scrutinyite (lead dioxide), sheared by +3.6% between the [001] and [100] axes / GAM / min. optical phonon freq. at Γ (imag. as negative) 77.99 cm⁻¹